Q: What does DFT-PBE give for L12 FePd3 (space group Pm-3m)?
A: The magnetic moment per atom is 1.08 Bohr magnetons per atom.
In experiments on it, the saturation moment per atom is 1.06 μB (Cu3Au type, 300 K).

Q: What does DFT-PBEsol give for the (0001) surface plane of C40 TaGe2 (17.9 Å slab)?
A: The nearest-neighbor distance averaged over all atoms is 2.618 Å, the distance between the top and bottom atomic planes of the slab is 16.14 Å and the shortest nearest-neighbor distance is 2.544 Å.

Task: estimate the DFT-PBEsol result for monoclinic MoTaV2C4 (space group No. 12).
Answer: shortest nearest-neighbor distance 2.038 Å

Task: estimate the DFT-PBE result for CsCl-type CoTi.
Answer: magnetic moment per atom 0.44 Bohr magnetons per atom

Task: estimate the DFT-r2SCAN result for monoclinic Nb3S2O2 (space group No. 6).
Answer: DOS within ~0.4 eV of EF 0.379 states/eV per atom

Task: estimate the SevenNet-l3i5 (machine-learned potential) result for a neutral Cd vacancy in CdZn3S2Se2 (space group P3m1) (32-atom cell, from the pure elements).
Answer: formation enthalpy 2.14 eV

Q: What does PET-MAD-S 1.6 (machine-learned potential) give for orthorhombic GaInAsSb (space group No. 25)?
A: The V/N is 28.6 Å3/atom.

Q: What does DFT-PBEsol give for InScO3 (space group C2/m)?
A: The a is 11.96 Å, the b lattice parameter is 3.212 Å, the lattice parameter c is 6.825 Å, the ρ is 5.477 g/cm^3, the nearest-neighbor distance averaged over all atoms is 2.050 Å and the β angle of the conventional unit cell is 106.0 deg.

Task: estimate the SevenNet-l3i5 (machine-learned potential) result for In2AlAs2Sb (space group Imm2).
Answer: GH 20.43 GPa, E_Hill 53.92 GPa, Voigt-Reuss-Hill Poisson ratio ν_VRH 0.319, Vickers hardness (empirical model) 3.085 GPa, polycrystalline longitudinal sound velocity 3.961 km s⁻¹ and transverse acoustic velocity vT in polycrystalline form 2.041 km s⁻¹

Task: estimate the vdW-DF-C09 result for the (010) surface of Si5C3 (space group Cm) (6.4 Å film) (remark: doubtful: it includes the strain energy of another functional's geometry).
Answer: specific surface energy 1.55 J/m2

Q: What does DFT (LDA) give for Y2Sc4AlGaN8 (space group Cmmm) (remark: doubtful: it includes the strain energy of another functional's geometry)?
A: The ΔHf is -1.78 eV per atom.

Task: estimate the r2SCANh result for orthorhombic Cr3InO4Cl4 (space group No. 25).
Answer: computed VBM–CBM gap 2.88 eV

Q: What does DFT-PBE give for GeSi7C8 (space group P3m1)?
A: The computed width of the largest electronic gap close to EF is 1.960 eV and the computed HOMO-LUMO gap is 1.960 eV.

Q: What does SCAN give for the (110) surface of ScAlN2 (space group P4/mmm) (4.3 Å film)?
A: The valence band maximum below the vacuum level is 3.62 eV.

Task: estimate the DFT-PBE result for the (10-10) surface plane of trigonal Zn3SnMg2S3Se3 (space group No. 157) (12.1 Å slab).
Answer: specific surface energy 0.21 J/m2

Task: estimate the PET-MAD-S 1.6 (machine-learned potential) result for neutral Te_i in rhombohedral BiSnSbTe4 (space group No. 160) (supercell size: 28 atoms, reference: pure elements) (remark: doubtful: it includes the strain energy of another functional's geometry).
Answer: formation enthalpy 1.85 eV